Computed values

* Ga2AlIn2As5 (#160): hybrid DFT (HSE06) formation energy -0.43 eV/atom
* ScGe2SbSeS4 (#8): DFT (PBEsol) formation energy -0.70 eV/atom
* Sr3La3P3TeSe2 (#8): MS2 (remark: doubtful: it includes the strain energy of another functional's geometry) formation energy -1.80 eV/atom
* HfGaZn (#74): DFT-LDA formation energy -0.41 eV/atom
* NaSeO4 (#2): DFT (PBEsol) formation energy -0.95 eV/atom
* InGaPAs (#17): hybrid DFT (HSE06) (remark: doubtful: it includes the strain energy of another functional's geometry) formation energy -0.39 eV/atom
* Ag2Ni3Zn (#123): DFT (r2SCAN) formation energy 0.14 eV/atom
* Cu3ZnO4 (#215): MACE-MPA-0 (machine-learned potential) formation energy -0.77 eV/atom
* Sc4GaB3O12 (#2): TM formation energy -2.65 eV/atom
* SrGaInS4 (#125): DFT (PBEsol) formation energy -1.09 eV/atom
* MgCdHg3S5 (#160): DFT (PBEsol) formation energy -0.53 eV/atom
* Mg2NbN3 (C2/c): PET-MAD-S 1.6+D3(BJ) (machine-learned potential) formation energy -1.30 eV/atom
* Ag9Au (#123): r2SCAN+SOC formation energy -0.02 eV/atom
* V2NAs (#194): TPSS formation energy -0.79 eV/atom
* Au5Si (#189): DFT (r2SCAN) formation energy 0.14 eV/atom
* SrFe2SiP (#107): hybrid DFT (HSE06) formation energy -0.11 eV/atom
* HfTiMoCu (P4mm): DFT (PBEsol) formation energy -0.13 eV/atom
* Pb3FeNb2O9 (#164): DFT-LDA (remark: doubtful: it includes the strain energy of another functional's geometry) formation energy -2.11 eV/atom
* HfTaAlC (#187): MACE-MPA-0 (machine-learned potential) formation energy -0.64 eV/atom
* ScAlGe (#139): PET-OMat-S (machine-learned potential) formation energy -0.58 eV/atom
* Mg2HfZn3 (#123): hybrid DFT (HSE06) (remark: doubtful: it includes the strain energy of another functional's geometry) formation energy -0.11 eV/atom
* ZnGaNO (#29): DFT (r2SCAN) formation energy -1.14 eV/atom
* 2H-CuGaO2 (#194): mBEEF formation energy -1.51 eV/atom
* Sr2Bi2O2Te3 (#12): SevenNet-l3i5 (machine-learned potential) formation energy -1.37 eV/atom